Simulation summary

diamond cubic Si (Fd-3m), Cl on Si's site, in its lowest form at each charge | HSE (remark: the spin is unsure; a charge isn't stable at this strain) | transition level above the valence band top at -2% biaxial strain in the (001) plane in the most favourable orientation (+2/+1) -0.005 eV | transition level above the valence band top at +2% biaxial strain in the (001) plane in the most favourable orientation (+2/+1) -0.022 eV